Compound  Symmetry  Functional  Energy of formation [eV/atom]
ordered Cd0.75Zn0.25Pt  I4/mmm  HSE06 hybrid DFT  -0.51